{"compound": "bilayer WSe₂ on monolayer MoSe₂ with the bottom-to-top stacking sequence AbA/BaB/AcA", "system": "sites lettered from the bottom, anions in capitals, strained to a common lattice", "method": "r2SCAN+rVV10", "remark": "not checked against measurements", "layer-resolved CBM weight (layer 2, numbered bottom to top) [%]": 0.00, "layer-resolved CBM weight (layer 3, numbered bottom to top) [%]": 0.00}